First-principles data

## amorphous SiO2 with 4.1 OH per 100 Å² of surface, reaction O-H* + MoCl5 → O-MoCl4* + HCl at a full inhibitor layer of (dimethylamino)dimethyl(octyl)silane (bound by SiMe2(nOct)(NMe2) + H* → SiC10H23* + C2H7N; 2.8 per nm²), less one molecule per cell,, 1.45 nm² surface unit cell, gas-phase pressure of 10 Pa
transition-state theory on rev-vdW-DF2//r2SCAN+rVV10 results
remark: not checked against measurements; one patch of a glass that a learned potential made; the reference layer relaxed to a lower form; the slab has a lower form; with estimated vibrations
base-10 logarithm of the per-site net rate in s⁻¹ at 250 °C, assuming no competing reactions: -3.1
base-10 logarithm of the per-site net rate in s⁻¹ at 400 °C, assuming no competing reactions: -2.9
base-10 logarithm of the per-site net rate in s⁻¹ at 550 °C, assuming no competing reactions: -2.7

## clean (100)-oriented TiN surface, reaction MoCl5 → MoCl4* + Cl* at a full inhibitor layer of phenylphosphonic acid (bound by PhPO3H2 → PC6H6O3* + ½ H2; 4.5 per nm²), 1.78 nm² surface unit cell, gas-phase pressure of 10 Pa
transition-state theory on r2SCAN+rVV10 results
remark: not checked against measurements; a product has no bond to the surface, and might desorb; each molecule is taken to wait as the bound ion; from a constrained structure, not a true saddle; the adsorbed precursor is ionized, so this holds only at about one per cell; the product can fall back, so it assumes a further step that takes 1 s; the top may be a constrained point on the way into the layer; with estimated vibrations
base-10 logarithm of the per-site net rate in s⁻¹ at 250 °C, assuming no competing reactions: -2.9
base-10 logarithm of the per-site net rate in s⁻¹ at 400 °C, assuming no competing reactions: -2.3
base-10 logarithm of the per-site net rate in s⁻¹ at 550 °C, assuming no competing reactions: -4.0

## a-HfO2 (F coverage: 6.7 nm⁻²), reaction [C4H9S]* + MoO2Cl2 → Cl* + [C4H9S]MoO2Cl at a full inhibitor layer of butanethiol (bound by BuSH + F* → C4H9S* + HF; 4.2 per nm²), 1.19 nm² surface unit cell, gas-phase pressure of 10 Pa
transition-state theory on HSE06-D3(BJ)//r2SCAN+rVV10 results
remark: not checked against measurements; an unconfirmed saddle; one patch of a glass that a learned potential made; the slab has a lower form; with estimated vibrations
base-10 logarithm of the per-site net rate in s⁻¹ at 250 °C, assuming no competing reactions: 1.2
base-10 logarithm of the per-site net rate in s⁻¹ at 400 °C, assuming no competing reactions: 2.2
base-10 logarithm of the per-site net rate in s⁻¹ at 550 °C, assuming no competing reactions: 2.8

## bare tungsten(110), reaction MoCl5 → MoCl4* + Cl* at a full inhibitor layer of acetone (bound by acetone → C3H5O* + ½ H2; 4.7 per nm²), less one molecule per cell,, 1.48 nm² surface unit cell, gas-phase pressure of 10 Pa
transition-state theory on r2SCAN+rVV10 results
remark: not checked against measurements; the inhibitors move aside, over an unknown barrier; the product can fall back, so it assumes a further step that takes 1 s; with estimated vibrations
base-10 logarithm of the per-site net rate in s⁻¹ at 250 °C, assuming no competing reactions: -3.4
base-10 logarithm of the per-site net rate in s⁻¹ at 400 °C, assuming no competing reactions: -2.4
base-10 logarithm of the per-site net rate in s⁻¹ at 550 °C, assuming no competing reactions: -1.8

## bare Cu(100), reaction HfCp(NMe2)3 → Hf(NMe2)3* + C5H5* (HfCp(NMe2)3 = (cyclopentadienyl)tris(dimethylamido)hafnium), 1.01 nm² cell, gas at 10 Pa
transition-state theory on r2SCAN+rVV10 results
remark: this method missed its lab check on sticking probabilities; a higher saddle may lie on the way; crowded by its periodic images; the adsorbed molecule has a nearly broken bond; the product can fall back, so it assumes a further step that takes 1 s; with estimated vibrations
base-10 logarithm of the per-site net rate in s⁻¹ at 150 °C, assuming no competing reactions: -0.4
base-10 logarithm of the per-site net rate in s⁻¹ at 250 °C, assuming no competing reactions: 1.7
base-10 logarithm of the per-site net rate in s⁻¹ at 350 °C, assuming no competing reactions: 1.6
base-10 logarithm of the per-site net rate in s⁻¹ at 450 °C, assuming no competing reactions: -0.7